Calculated properties

With r2SCAN, we obtain for HgMnS₂ (Pna2₁) a largest atomic magnetic moment of 4.12 μ_B, a magnetisation μ0M of 0.00 T and an energy change from FM to the most stable non-FM ordering of -103 meV per magnetic atom.
With r2SCAN+U, we obtain for Co₂MnSiO₆ (P-1) a ρ_calc of 4.61 g/cm³ and an energy above the convex hull of competing phases of 56 meV atom⁻¹.
Calculations on PdGeTeO₆ (P312) with r2SCAN yield a ρ_calc of 6.50 g/cm³, an energy above the convex hull of competing phases of 30 meV atom⁻¹ and a cohesive energy of the solid of 4.15 eV/atom.
Calculations on CuPd2F6 (C2/m) with r2SCAN yield a largest atomic magnetic moment of 1.40 μ_B, a magnetisation μ0M of 0.00 T and an energy change from FM to the most stable non-FM ordering of -4 meV per magnetic atom.
Calculations on Ni₂Pd₆Te (Cmmm) with PBEsol (remark: the magnetic order is undecided) yield a net spin moment of 0.3 μB per atom.
Calculations on AgZrO₃ (P2₁/c) with r2SCAN yield an atomic volume of 12 Å^3/atom.
With r2SCAN, we obtain for Pd₃Te (I-4) a ρ_calc of 10.66 g/cm³, an energy above the convex hull of competing phases of 35 meV atom⁻¹, a cohesive energy of the solid of 3.88 eV/atom and a total density of states (TDOS) at EF of 0.35 per eV per atom.
With HSE06+D3, we obtain for GdIBr (R3m) a position of the strongest Raman peak above 50 cm⁻¹ (HSE06) of 134 cm⁻¹, a Raman scattering efficiency of the strongest peak above 50 cm⁻¹ (HSE06) of 1613.7 10⁻⁹ per cm and steradian, a total Raman scattering efficiency above 50 cm⁻¹ (HSE06, LO modes excluded) of 2352.7 10⁻⁹ per cm and steradian, an integrated intensity of the strongest Raman mode normalized to the total spectral area, calculated with HSE06 of 69 % and a highest zone-centre vibrational wavenumber from HSE06, excluding the LO shift of 187 cm⁻¹.